Computed values

the reaction WOI4* → WOI3* + I* on Si-terminated tetragonal WSi2(112)
functional: harmonic transition-state theory on RPBE//rev-vdW-DF2
remark: the surface itself rearranges
base-10 logarithm of the forward reaction rate constant in s⁻¹ at 200 °C: 10.7
base-10 logarithm of the forward reaction rate constant in s⁻¹ at 300 °C: 11.0
base-10 logarithm of the forward reaction rate constant in s⁻¹ at 400 °C: 11.2
log10 k_b (s⁻¹ per site, unit coverages) at 300 °C: 3.6
base-10 logarithm of the reactive sticking coefficient at 300 °C: 0.0